Compound, Case, Method, Remark, "Log10 of the rate of crossing the barrier in s⁻¹ (from the gas at 1 Torr, per free site, 400 °C)", "Log10 of the rate of crossing the barrier in s⁻¹ (from the gas at 1 Torr, per free site, 600 °C)", "Log10 of the rate of crossing the barrier in s⁻¹ (from the gas at 1 Torr, per free site, 800 °C)", "Log10 of the rate of crossing the barrier in s⁻¹ (from the gas at 1 Torr, per free site, 1000 °C)"
otherwise H-terminated Si(001)-(2×1), "reaction GeH3SiH3(g) → GeH2SiH3* + H* (dissociative adsorption) at the two atoms of one dimer (bare Si and bare Si), slab area 2.36 nm² per cell", transition-state theory on RPBE//r2SCAN+rVV10, r2SCAN+rVV10 missed its lab check on barriers, -1.2, -0.6, -0.1, 0.2